crystal & symmetry & case & theory & net magnetization [μB per atom] \\
\hline
Ti2Cl3I3 & Pm & +2.25% uniaxial strain along [010] & PBE+D3(BJ) & 0.0 \\
rutile VO2 & P42/mnm & -0.8% biaxial strain in the (100) plane & GGA-PBEsol & 0.3 \\
Mn2Ir4HgGe & R-3m & -3% biaxial strain in the (0001) plane & GGA-PBEsol & 1.0 \\
TaMn2Al & Fm-3m & - & GGA-PBEsol & 0.5 \\